Calculated properties

[PBE+D3(BJ)] trigonal MgZnO2 (space group P3m1) (remark: doubtful: it includes the strain energy of another functional's geometry): total-energy difference E − E_Cm = -1.27 meV/atom
[PBE] wurtzite SiGe (space group P6_3mc) (remark: doubtful: it includes the strain energy of another functional's geometry): total-energy difference E − E_Cm = 18.97 meV/atom